Computed values

r²SCAN, static, by perturbation theory predicts that lead zirconate titanate 50/50 (Pb2ZrTiO6) (space group R3m) has a static d for like polarisations in the best direction of 14.82 pm/V and a powder's static d of 8.37 pm/V.
r²SCAN, static, by perturbation theory predicts that CsMg6Al5Te14 (space group P1) has a static d for like polarisations in the best direction of 23.91 pm/V and a powder's static d of 15.31 pm/V.